{"compound": "MnCu5As", "space_group": "P4/mmm", "system": "at 5 gigapascals", "method": "PBEsol+DMFT", "max. long-lived d moment (PM state) [μB]": 3.625, "highest instantaneous on-site magnetic moment of the d electrons [μB]": 3.738}
{"compound": "NbSn2Se3S3", "space_group": "R3", "method": "PBEsol+DMFT", "max. long-lived d moment (PM state) [μB]": 0.136, "highest instantaneous on-site magnetic moment of the d electrons [μB]": 1.669, "quasiparticle mass renormalisation": 1.065}
{"compound": "V11Co", "space_group": "Immm", "system": "-1.2% uniaxial strain along [001]", "method": "PBEsol+DMFT", "max. long-lived d moment (PM state) [μB]": 0.248, "highest instantaneous on-site magnetic moment of the d electrons [μB]": 1.904, "quasiparticle mass renormalisation": 1.305}
{"compound": "SrMoO3", "space_group": "Imma", "system": "sheared by +2.25% between the [100] and [001] axes", "method": "PBEsol+DMFT", "max. long-lived d moment (PM state) [μB]": 0.499, "highest instantaneous on-site magnetic moment of the d electrons [μB]": 1.768, "quasiparticle mass renormalisation": 1.528}
{"compound": "VCrGaC", "space_group": "P-3m1", "method": "PBEsol+DMFT", "max. long-lived d moment (PM state) [μB]": 0.290, "highest instantaneous on-site magnetic moment of the d electrons [μB]": 1.946, "quasiparticle mass renormalisation": 1.279}
{"compound": "TaNb2MoCo8", "space_group": "P3m1", "method": "PBEsol+DMFT", "max. long-lived d moment (PM state) [μB]": 0.422, "highest instantaneous on-site magnetic moment of the d electrons [μB]": 1.821, "quasiparticle mass renormalisation": 1.491}
{"compound": "WC-type MoC", "system": "uniaxial [1-100] strain of -2%", "method": "PBEsol+DMFT", "max. long-lived d moment (PM state) [μB]": 0.060, "highest instantaneous on-site magnetic moment of the d electrons [μB]": 1.702, "quasiparticle mass renormalisation": 1.061}
{"compound": "Ni10HgAu", "space_group": "C2/m", "system": "sheared by +6.75% between the [010] and [100] axes", "method": "PBEsol+DMFT", "max. long-lived d moment (PM state) [μB]": 0.335, "highest instantaneous on-site magnetic moment of the d electrons [μB]": 1.026, "quasiparticle mass renormalisation": 2.375}